{"formula": "amorphous Al2O3 with 7.2 F per nm²", "case": "etch step HBr(g) → Br (on 1 Al) + H (on 1 O), with the surface's O-Al and O-Al parted (HBr splitting its H-Br bond, starting over Al and O), 1.11 nm² cell", "xc": "rev-vdW-DF2//r2SCAN+rVV10", "remark": "not checked against measurements; one patch of a glass that a learned potential made; other bonds change too; the surface is metastable, as it has a lower form", "energy of the same dissociation (from the separated reactants to its lowest product found, which may be bonded otherwise than in the equation) [eV]": -1.33}
{"formula": "wurtzite ZnO(101̄0), fluorinated, F coverage 11.9 nm⁻²", "case": "etch step HF(g) → F (on 3 Zn) + H (on 1 O), with the surface's O-Zn parted (HF splitting its H-F bond, starting over Zn and O), periodic slab with a lateral area of 1.34 nm²", "xc": "RPBE//r2SCAN+rVV10", "remark": "not checked against measurements; other bonds change too; the surface is metastable, as it has a lower form", "energy of the same dissociation (from the separated reactants to its lowest product found, which may be bonded otherwise than in the equation) [eV]": -0.28}